Computed values

Q: What does r²SCAN + 3- and 4-phonon and isotope scattering give for rutile GeO2 [P42/mnm] (remark: not checked against measurements)?
A: The mean phonon scattering rate at 300 K (1.5 THz) is 12 ns⁻¹, the mean phonon scattering rate at 300 K (2 THz) is 23 ns⁻¹, the mean phonon scattering rate at 300 K (3 THz) is 47 ns⁻¹, the mean phonon scattering rate at 300 K (4 THz) is 78 ns⁻¹, the mean phonon scattering rate at 300 K (6 THz) is 200 ns⁻¹ and the mean phonon scattering rate at 300 K (8 THz) is 260 ns⁻¹.

Task: estimate the r2SCAN result for an O atom (bonded to 3 Ga; 1.80 Å from the defect) at interstitial H (charge -1; as a hydroxyl; nearest metals Ga at 2.4 Å, Ga at 2.6 Å, Ga at 2.7 Å, Ga at 2.8 Å and Ga at 2.9 Å) in am-Ga2O3 (remark: such values missed their lab check; a learned potential made the glass; metals trap two of the electrons, and in HSE06 such forms are almost never as stable as charge +1; includes a lasting rearrangement of the glass; the sign means little, as η is near 1).
Answer: quadrupole coupling C_Q of ¹⁷O -4.68 MHz and field-gradient asymmetry η 0.99

Q: What does ωB97M-V//ωB97X-D3(BJ) give for gaseous TiOCl⁺ (cation of: chlorooxotitanium)?
A: The ground-state spin multiplicity is 1.

Q: What does optB88-vdW//rev-vdW-DF2 give for the reaction Co(CO)3(NO)(g) + 9/2 SiH2Cl2(g) → CoSi2(s) + 5/2 SiCl2(g) + 3 CO(g) + 4 HCl(g) + NH3(g) + H2O(g) (remark: this method missed its lab check, putting depositions too far uphill)?
A: The electronic reaction energy is 4.97 eV, the reaction free energy with each gas at 1 bar (200 °C) is 1.10 eV, the reaction free energy with each gas at 1 bar (300 °C) is 0.29 eV and the reaction free energy with each gas at 1 bar (400 °C) is -0.51 eV.

Task: estimate the PBEsol result for random substitution of silicon by tungsten in WSi2 (tungsten disilicide) [I4/mmm] (5.8 per 100 lattice sites, or 9% of the Si sites).
Answer: density 10.8 g/cm³ and volume change from the perfect crystal with as many sites (uncertain by 0.5 points or more) 2.6 %

Task: estimate the PBEsol on r²SCAN+rVV10 geometries result for a short-circuited Pt(111)/wurtzite Al0.67Sc0.33N(0001)/Pt(111) capacitor (8 cation planes thick, ordered alloy with zigzag chains of the rarer cation, fcc Pt strained to fit the film, abrupt single-domain model, with 1/3 N removed and 1/3 O added for each outermost cation at its top interface, polarized away from the top interface) (remark: not checked against measurements; includes any change in the interface's reconstruction).
Answer: energy change from the stoichiometric interface (relative to N2 and O2 at 0 K, uncorrected) -3.42 eV per N replaced

Q: What does r²SCAN+rVV10 on rescaled rev-vdW-DF2 geometries give for F substituting for one Ir atom in the outermost plane of stepped Ir(211) (F relaxes off the site) (remark: the same calculation in rev-vdW-DF2 missed its lab check on pure metals; metastable, as the impurity lies lower away from the site)?
A: The substitution energy (F taken from gaseous HF minus ½ H2, Ir returned to solid Ir) is 0.14 eV and the segregation energy (from the like site 4.6 Å deep, negative if this site is favored) is -4.22 eV.

Task: estimate the scalar-relativistic r²SCAN result for an isolated Cu⁰–Sr⁰ atom pair (lowest electronic state found, relative to the separate atoms) (remark: not checked against measurements).
Answer: interaction energy (2 Å apart) 0.323 eV, interaction energy (2.2 Å apart) -0.850 eV and interaction energy (2.4 Å apart) -1.442 eV